Q³ α-cristobalite SiO2(101) surface (4.9 SiOH nm⁻²), band of the Hf-O stretch of OH bonded to Hf (the highest in wavenumber of 3 such; one mode per cell) at the reacting site after the step O-Hf(C5H5)(OH)2* + H2O → O-Hf(OH)3* + CpH (earlier: HfCp(NMe2)3 binds at O-H and loses NMe2 as HNMe2, then H2O replaces the grafted group's NMe2 with OH, releasing HNMe2 (twice)), cell area 1.6 nm² by rev-vdW-DF2 (remark: such values missed their lab check in r2SCAN+rVV10; the product may have lower forms; less sure, as it couples to atoms that were held) → harmonic frequency 689 cm^-1